Simulation summary

A (112̄0) slab of InGaNSb [R3m] (5.8 Å thick film) was studied in PBEsol, where its average nearest-neighbor distance ⟨dNN⟩ equals 2.134 Å, its slab thickness d between the centres of the outermost atoms equals 4.890 Å and its min. internuclear distance equals 1.848 Å. Within r2SCAN+D3(BJ), a nanosheet of ordered Zr₀.₇₅Ti₀.₂₅Se₂ [Pmm2] (2-layer slab) is found to have an average nearest-neighbor distance ⟨dNN⟩ of 2.561 Å, a thickness d from the bottommost to the topmost atom of 14.06 Å and a mean interlayer d-spacing of 7.978 Å. The (100) surface of Ti2CoAuGe2 [Pmn21] (3.8 Å film) was studied in PBEsol, where its average nearest-neighbor distance ⟨dNN⟩ equals 2.346 Å, its slab thickness d between the centres of the outermost atoms equals 2.398 Å and its min. internuclear distance equals 2.035 Å. A (100) slab of MnFe₅ [P2/m] (7.2 Å thick film) was studied in PBEsol (remark: doubtful), where its average nearest-neighbor distance ⟨dNN⟩ equals 2.305 Å, its slab thickness d between the centres of the outermost atoms equals 6.132 Å and its min. internuclear distance equals 2.179 Å. The (11-20) surface of Sn2Si3C4Ge [R3m] (3.4 Å film) was studied in PBEsol, where its average nearest-neighbor distance ⟨dNN⟩ equals 1.926 Å, its slab thickness d between the centres of the outermost atoms equals 3.064 Å and its min. internuclear distance equals 1.756 Å. Within LDA, the (001) surface of β-Ga2O3 [C2/m] (5.6 Å film) is found to have an average nearest-neighbor distance ⟨dNN⟩ of 1.812 Å, a slab thickness d between the centres of the outermost atoms of 4.544 Å and a min. internuclear distance of 1.778 Å. A (001) slab of tetragonal rutile vanadium dioxide (7.0 Å thick film) was studied in PBEsol, where its average nearest-neighbor distance ⟨dNN⟩ equals 1.820 Å, its slab thickness d between the centres of the outermost atoms equals 5.594 Å and its min. internuclear distance equals 1.758 Å. Within rVV10, a nanosheet of tungsten telluride [R3m] (1L) is found to have an average nearest-neighbor distance ⟨dNN⟩ of 2.766 Å, a thickness d from the bottommost to the topmost atom of 3.663 Å and a unit-cell parameter a of 3.592 Å. Within PBEsol, a (001) slab of ZnPt [P2₁3] (4.9 Å thick film) is found to have an average nearest-neighbor distance ⟨dNN⟩ of 2.512 Å, a slab thickness d between the centres of the outermost atoms of 3.222 Å and a min. internuclear distance of 2.474 Å. Within PBE, a (001) slab of IrCoSi₂ [P2₁] (4.6 Å thick film) is found to have an average nearest-neighbor distance ⟨dNN⟩ of 2.330 Å, a slab thickness d between the centres of the outermost atoms of 2.865 Å and a min. internuclear distance of 2.282 Å. A (001) slab of C54 titanium digermanide (6.6 Å thick film) was studied in PBE, where its average nearest-neighbor distance ⟨dNN⟩ equals 2.668 Å, its slab thickness d between the centres of the outermost atoms equals 4.649 Å and its min. internuclear distance equals 2.595 Å. A nanosheet of guanajuatite (bismuth(III) selenide) (1L) was studied in r2SCAN+D3(BJ), where its average nearest-neighbor distance ⟨dNN⟩ equals 2.773 Å, its thickness d from the bottommost to the topmost atom equals 6.305 Å, its unit-cell parameter a equals 4.128 Å and its unit cell dimension b equals 10.03 Å. Within PBEsol, the (001) surface of GeSiO4 [P21] (14.1 Å film) is found to have an average nearest-neighbor distance ⟨dNN⟩ of 1.647 Å, a slab thickness d between the centres of the outermost atoms of 13.60 Å and a min. internuclear distance of 1.619 Å. A (100) slab of CrMnB₈ [C2/m] (10.8 Å thick film) was studied in PBE, where its average nearest-neighbor distance ⟨dNN⟩ equals 1.783 Å, its slab thickness d between the centres of the outermost atoms equals 9.848 Å and its min. internuclear distance equals 1.626 Å. Within PBEsol, a sheet of In5GaTe4Se2 is found to have an average nearest-neighbor distance ⟨dNN⟩ of 2.676 Å, a thickness d from the bottommost to the topmost atom of 5.695 Å, a unit-cell parameter a of 4.142 Å, a unit cell dimension b of 21.42 Å, an avg. distance from Se to its 3 NNs of 2.627 Å and an avg. distance from Te to its 3 NNs of 2.795 Å. Within PBEsol, the (110) surface of BeNi [Pm-3m] (9.1 Å film) is found to have an average nearest-neighbor distance ⟨dNN⟩ of 2.216 Å, a slab thickness d between the centres of the outermost atoms of 7.422 Å and a min. internuclear distance of 2.183 Å. Within PBE, a (001)-oriented slab of palladium (~10 Å thick, outermost Pd replaced by Co) is found to have an average nearest-neighbor distance ⟨dNN⟩ of 2.592 Å, a thickness d from the bottommost to the topmost atom of 7.286 Å and a dNN between a substituted site and the rest of the film of 2.542 Å. Within PBE+D3(BJ), a sheet of Hf2ZrSe6 [P-31m] (1 layer) is found to have an average nearest-neighbor distance ⟨dNN⟩ of 2.677 Å, a thickness d from the bottommost to the topmost atom of 3.176 Å and a unit-cell parameter a of 6.478 Å. A (001) slab of E-phase TiNiSi (10.4 Å thick film) was studied in PBEsol, where its average nearest-neighbor distance ⟨dNN⟩ equals 2.372 Å, its slab thickness d between the centres of the outermost atoms equals 9.172 Å and its min. internuclear distance equals 2.248 Å. Within PBEsol, a (001) slab of orthorhombic nickel germanide (5.7 Å thick film) is found to have an average nearest-neighbor distance ⟨dNN⟩ of 2.317 Å, a slab thickness d between the centres of the outermost atoms of 4.450 Å and a min. internuclear distance of 2.301 Å. Within PBEsol, a (010) slab of baddeleyite-type titania [P2₁/c] (7.3 Å thick film) is found to have an average nearest-neighbor distance ⟨dNN⟩ of 1.837 Å, a slab thickness d between the centres of the outermost atoms of 6.967 Å and a min. internuclear distance of 1.807 Å. Within PBE, a (112̄0) slab of ordered Sn₀.₅Ge₀.₅Se [R3m] (4.1 Å thick film) is found to have an average nearest-neighbor distance ⟨dNN⟩ of 2.655 Å, a slab thickness d between the centres of the outermost atoms of 2.088 Å and a min. internuclear distance of 2.605 Å. Within PBEsol, the (11-20) surface of In2AlNSb2 [P3m1] (4.1 Å film) is found to have an average nearest-neighbor distance ⟨dNN⟩ of 2.316 Å, a slab thickness d between the centres of the outermost atoms of 3.236 Å and a min. internuclear distance of 1.807 Å. A (100) slab of Ni₂GaSb [Pmn2₁] (3.7 Å thick film) was studied in PBEsol, where its average nearest-neighbor distance ⟨dNN⟩ equals 2.392 Å, its slab thickness d between the centres of the outermost atoms equals 2.970 Å and its min. internuclear distance equals 2.359 Å.